DFT results

Ta3Ir5 [Amm2] / GGA-PBEsol / Debye temperature from elastic constants: 364.5 K